{"compound": "trigonal GaN3Y2", "space_group": "P3m1, #156", "system": "neutral Y-site vacancy (V(Y)) (site 1 of 4), periodic cell with 36 atoms", "method": "PW91", "cell spin magnetic moment [Bohr magnetons]": 2.991, "largest atomic spin magnetic moment [Bohr magnetons]": 0.237}
{"compound": "monoclinic ordered FeGe0.5Si0.5", "space_group": "P21, #4", "method": "PBE", "calculated electronic band gap [eV]": 0.0}
{"compound": "orthorhombic NbSi6W2", "space_group": "Fmmm, #69", "method": "PBEsol", "density of states within about 0.2 eV of the Fermi energy [states/eV per atom]": 0.273}
{"compound": "MgCu2-type BaPd2", "system": "neutral N interstitial (N(i)), 24-atom simulation cell, Pd-rich chemical potentials", "method": "r2SCAN", "remark": "doubtful", "defect formation enthalpy ΔHf [eV]": 1.2}